Calculated properties

| formula | space group | case | functional | result |
|---|---|---|---|---|
| ordered InP$_{0.125}$As$_{0.875}$ | R3m, No. 160 | - | DFT (PBEsol) | elastic stiffness coefficient c$_{44}$ 23.71 GPa; Hill-averaged Poisson ratio 0.295; empirical-model Hv 4.072 GPa; aggregate compressional wave velocity V$_{P}$ 4.109 km s⁻¹; transverse acoustic velocity v$_{T}$ in polycrystalline form 2.215 km s⁻¹; Debye temperature derived from elastic moduli 242.9 K |
| TeO$_{3}$ (tellurium(VI) oxide) | R$\bar{3}$c, No. 167 | at 6 GPa | DFT (r2SCAN) | elastic stiffness coefficient c$_{44}$ 199.0 GPa; Hill-averaged Poisson ratio 0.165; aggregate compressional wave velocity V$_{P}$ 6.840 km s⁻¹; transverse acoustic velocity v$_{T}$ in polycrystalline form 4.332 km s⁻¹; Debye temperature derived from elastic moduli 639.5 K |
| KBaSeCl | P4/mmm, No. 123 | - | PET-OMAD-S (machine-learned potential) | elastic stiffness coefficient c$_{44}$ 10.19 GPa; Hill-averaged Poisson ratio 0.272; aggregate compressional wave velocity V$_{P}$ 3.766 km s⁻¹; transverse acoustic velocity v$_{T}$ in polycrystalline form 2.109 km s⁻¹; Debye temperature derived from elastic moduli 216.8 K |
| Ti$_{2}$AlAg | P4/mmm, No. 123 | - | N12 | elastic stiffness coefficient c$_{44}$ 94.47 GPa |
| GaIn$_{6}$P$_{2}$As$_{5}$ | R3m, No. 160 | - | PET-OMat-S (machine-learned potential) | elastic stiffness coefficient c$_{44}$ 24.85 GPa; Hill-averaged Poisson ratio 0.274; empirical-model Hv 4.211 GPa; aggregate compressional wave velocity V$_{P}$ 4.197 km s⁻¹; transverse acoustic velocity v$_{T}$ in polycrystalline form 2.342 km s⁻¹; Debye temperature derived from elastic moduli 256.0 K |
| TaPt6Si4 | P-6m2 | - | PET-OMat-S (machine-learned potential) | elastic stiffness coefficient c$_{44}$ 47.43 GPa; Hill-averaged Poisson ratio 0.401; aggregate compressional wave velocity V$_{P}$ 4.145 km s⁻¹; transverse acoustic velocity v$_{T}$ in polycrystalline form 1.688 km s⁻¹; Debye temperature derived from elastic moduli 228.6 K |
| TiNiCoAl | F-43m | - | DFT (PBEsol) | elastic stiffness coefficient c$_{44}$ 113.0 GPa; Hill-averaged Poisson ratio 0.337; aggregate compressional wave velocity V$_{P}$ 6.564 km s⁻¹; transverse acoustic velocity v$_{T}$ in polycrystalline form 3.255 km s⁻¹; Debye temperature derived from elastic moduli 473.1 K |
| BaNiIn | P$\bar{6}$m2, No. 187 | - | PET-OMat-S (machine-learned potential) | elastic stiffness coefficient c$_{44}$ 12.83 GPa; Hill-averaged Poisson ratio 0.423 |
| SrPt6B2 | P6/mmm | - | SevenNet-0 (machine-learned potential) | elastic stiffness coefficient c$_{44}$ 13.69 GPa; Hill-averaged Poisson ratio 0.403 |
| Cd$_{3}$Zn$_{3}$Se$_{5}$Te | P3m1, No. 156 | - | Stillinger-Weber (force field) | elastic stiffness coefficient c$_{44}$ 24.05 GPa; Hill-averaged Poisson ratio 0.292; aggregate compressional wave velocity V$_{P}$ 4.204 km s⁻¹; transverse acoustic velocity v$_{T}$ in polycrystalline form 2.278 km s⁻¹; Debye temperature derived from elastic moduli 255.4 K |
| Sr2AuP | Fm-3m | - | BLYP | elastic stiffness coefficient c$_{44}$ 19.02 GPa; Hill-averaged Poisson ratio 0.259; aggregate compressional wave velocity V$_{P}$ 3.772 km s⁻¹; transverse acoustic velocity v$_{T}$ in polycrystalline form 2.151 km s⁻¹; Debye temperature derived from elastic moduli 233.9 K |
| TaAsO$_{5}$ | P4/nmm, No. 129 | - | SevenNet-0 (machine-learned potential) | elastic stiffness coefficient c$_{44}$ 46.85 GPa; frequency of the highest optical mode at Γ in the computed cell 962.9 cm-1; Hill-averaged Poisson ratio 0.296; aggregate compressional wave velocity V$_{P}$ 5.695 km s⁻¹; transverse acoustic velocity v$_{T}$ in polycrystalline form 3.066 km s⁻¹; Debye temperature derived from elastic moduli 430.1 K |
| B7P2As3Sb2 | R3m | - | PET-MAD-S 1.6 (machine-learned potential) | elastic stiffness coefficient c$_{44}$ 99.53 GPa; Hill-averaged Poisson ratio 0.172; empirical-model Hv 16.85 GPa; aggregate compressional wave velocity V$_{P}$ 7.494 km s⁻¹; transverse acoustic velocity v$_{T}$ in polycrystalline form 4.715 km s⁻¹; Debye temperature derived from elastic moduli 636.4 K |
| HfMo$_{3}$ | P4/mmm, No. 123 | - | PET-OMAD-S (machine-learned potential) | elastic stiffness coefficient c$_{44}$ 47.51 GPa; Hill-averaged Poisson ratio 0.366; aggregate compressional wave velocity V$_{P}$ 4.864 km s⁻¹; transverse acoustic velocity v$_{T}$ in polycrystalline form 2.238 km s⁻¹; Debye temperature derived from elastic moduli 295.9 K |
| TiNb$_{2}$Al$_{2}$ | P4/mbm, No. 127 | - | MACE-MPA-0 (machine-learned potential) | elastic stiffness coefficient c$_{44}$ 117.8 GPa; Hill-averaged Poisson ratio 0.304; aggregate compressional wave velocity V$_{P}$ 7.249 km s⁻¹; transverse acoustic velocity v$_{T}$ in polycrystalline form 3.848 km s⁻¹; Debye temperature derived from elastic moduli 497.0 K |
| BeZnSi2P4 | I-4 | - | PET-OMat-S (machine-learned potential) | elastic stiffness coefficient c$_{44}$ 77.36 GPa; Hill-averaged Poisson ratio 0.214; aggregate compressional wave velocity V$_{P}$ 7.604 km s⁻¹; transverse acoustic velocity v$_{T}$ in polycrystalline form 4.586 km s⁻¹; Debye temperature derived from elastic moduli 575.6 K |
| Pd$_{2}$Cd$_{3}$ | P$\bar{3}$m1, No. 164 | - | MACE-MPA-0 (machine-learned potential) | elastic stiffness coefficient c$_{44}$ 19.69 GPa; Hill-averaged Poisson ratio 0.360; aggregate compressional wave velocity V$_{P}$ 3.344 km s⁻¹; transverse acoustic velocity v$_{T}$ in polycrystalline form 1.563 km s⁻¹; Debye temperature derived from elastic moduli 191.0 K |
| CsNaCdS2 | P3m1 | - | PET-MAD-S 1.6 (machine-learned potential) | elastic stiffness coefficient c$_{44}$ 19.33 GPa; Hill-averaged Poisson ratio 0.272; aggregate compressional wave velocity V$_{P}$ 3.651 km s⁻¹; transverse acoustic velocity v$_{T}$ in polycrystalline form 2.044 km s⁻¹; Debye temperature derived from elastic moduli 222.0 K |
| PdPtNiSi$_{3}$ | R3m, No. 160 | - | PET-OMat-S (machine-learned potential) | elastic stiffness coefficient c$_{44}$ 55.42 GPa; Hill-averaged Poisson ratio 0.403; aggregate compressional wave velocity V$_{P}$ 4.597 km s⁻¹; transverse acoustic velocity v$_{T}$ in polycrystalline form 1.855 km s⁻¹; Debye temperature derived from elastic moduli 253.1 K |
| CaRu2Ga3 | P6/mmm | - | PET-MAD-S 1.6 (machine-learned potential) | elastic stiffness coefficient c$_{44}$ 79.51 GPa; Hill-averaged Poisson ratio 0.281; aggregate compressional wave velocity V$_{P}$ 5.215 km s⁻¹; transverse acoustic velocity v$_{T}$ in polycrystalline form 2.877 km s⁻¹; Debye temperature derived from elastic moduli 368.7 K |
| ZrAg$_{2}$In$_{4}$ | P4/mmm, No. 123 | - | PET-MAD-S 1.6 (machine-learned potential) | elastic stiffness coefficient c$_{44}$ 29.80 GPa; Hill-averaged Poisson ratio 0.315; aggregate compressional wave velocity V$_{P}$ 3.613 km s⁻¹; transverse acoustic velocity v$_{T}$ in polycrystalline form 1.877 km s⁻¹; Debye temperature derived from elastic moduli 223.1 K |
| KGeBi | R3m, No. 160 | - | PET-OMat-S (machine-learned potential) | elastic stiffness coefficient c$_{44}$ 10.84 GPa; Hill-averaged Poisson ratio 0.257; aggregate compressional wave velocity V$_{P}$ 2.731 km s⁻¹; transverse acoustic velocity v$_{T}$ in polycrystalline form 1.562 km s⁻¹; Debye temperature derived from elastic moduli 157.0 K |
| AgNiTe$_{2}$ | R$\bar{3}$m, No. 166 | - | SevenNet-l3i5 (machine-learned potential) | elastic stiffness coefficient c$_{44}$ 4.17 GPa; Hill-averaged Poisson ratio 0.440; aggregate compressional wave velocity V$_{P}$ 3.154 km s⁻¹; transverse acoustic velocity v$_{T}$ in polycrystalline form 1.032 km s⁻¹; Debye temperature derived from elastic moduli 123.9 K |
| RbCdSbCl$_{6}$ | P312, No. 149 | - | PET-OMat-S+D3(BJ) (machine-learned potential) | elastic stiffness coefficient c$_{44}$ 6.96 GPa; Hill-averaged Poisson ratio 0.360; aggregate compressional wave velocity V$_{P}$ 2.627 km s⁻¹; transverse acoustic velocity v$_{T}$ in polycrystalline form 1.229 km s⁻¹; Debye temperature derived from elastic moduli 129.8 K |